Calculated properties

Crystal, Symmetry, Functional, Remark, Energy of formation [eV/atom], observed
HfSeH2, R3m, DFT-PBEsol, -, -0.85, -
HgV2O6, Amm2, DFT-PBEsol, -, -1.83, -
Sc4AsSb3, Cmmm, DFT-r2SCAN, -, -1.23, -
GaNbO4, I-4m2, AM05, -, -2.35, -
YHfCu2, P4/mmm, DFT-r2SCAN, -, -0.16, -
Sr2CoIrIn4, Amm2, DFT (LDA), -, -0.32, -
HfZrTi2Si2, Cm, DFT-r2SCAN, -, -0.73, -
MgPb3S2Se2, R-3m, DFT-HSE06, doubtful: it includes the strain energy of another functional's geometry, -0.77, -
HfTiNb2Ge2, I4mm, OFR2, doubtful: it includes the strain energy of another functional's geometry, -0.59, -
LaScF6, Fm-3m, SevenNet-l3i5 (machine-learned potential), -, -4.07, -
Cu2Ga2S3Se, R3m, DFT (LDA), doubtful: it includes the strain energy of another functional's geometry, -0.31, -
BeSe, P42/mnm, SCAN, -, -0.88, -
M'-LuTaO4, P2/c, MACE-MPA-0+D3(BJ) (machine-learned potential), -, -3.52, -
TiZrZn2, P4/mmm, SevenNet-0 (machine-learned potential), -, -0.24, -
Sn5GeSi2C2, Cm, PET-MAD-S 1.6 (machine-learned potential), -, 0.51, -
LaIr2Al3, P6/mmm, DFT-PBEsol, -, -0.74, -
Zr2Pt2GePb, R3m, DFT (LDA), doubtful: it includes the strain energy of another functional's geometry, -0.88, -
Mg2SnO4, Pbam, DFT-r2SCAN, -, -2.47, -
Pt2Ag5, C2/m, AM05, doubtful: it includes the strain energy of another functional's geometry, 0.03, -
hexagonal CoS, -, SevenNet-0 (machine-learned potential), -, -0.31, formation enthalpy = -0.438 eV/atom (298 K)
Al2PAs, R-3m, DFT-HSE06, -, -0.33, -
Ga6PAs3Sb2, P3m1, PET-OMat-S (machine-learned potential), -, -0.24, -
CdAlBiS, R3m, DFT-PBEsol, -, -0.30, -
MgCdZn2Te4, I-4, DFT-PBEsol, -, -0.49, -